Calculated properties

| crystal | symmetry | system | functional | result |
|---|---|---|---|---|
| trigonal tellurium | P3121, trigonal | Cl_i center | HSE06 | nearest-neighbour Cl–Te distance, charge state +1 2.56 Å; nearest-neighbour Cl–Te distance, charge state -1 2.87 Å |
| rhombohedral bismuth telluride | R-3m, rhombohedral | Cl_i center | r²SCAN+rVV10 | nearest-neighbour Cl–Te distance, charge state +1 2.59 Å |